Simulation summary

rev-vdW-DF2 run on hydroxylated m-HfO2(-111) surface (OH coverage: 2.3 nm⁻² terminal, 2.3 nm⁻² bridging), band of the Hf-O stretch of OH bonded to Hf (mixed with the torsion of OH bonded to Hf; 2 modes per cell) at the reacting site before the step O-H* + HfI4 → O-HfI3* + HI, 1.3 nm² supercell finished: average length of the stretching bonds = 2.050 Å
PBEsol run on hydroxylated wurtzite ZnO(0001) (5.6 bridging OH/nm²), band of the Mo-O stretch of O bonded to Mo (one mode per cell) at the reacting site after the step O-H* + MoO2Cl2 → O-MoO2Cl* + HCl, 1.1 nm² supercell (remark: the slab has an unscreened polarization field; the product may have lower forms) finished: average length of the stretching bonds = 1.694 Å